Computed values

## Hf1 S5 Te1 Ti1 Zr1 (space group P1)
optB86b-vdW results
remark: doubtful: it includes the strain energy of another functional's geometry
energy relative to the composition-weighted average of HfZrTiS6 and HfZrTiTe6 in their R3 forms: 10.46 meV atom⁻¹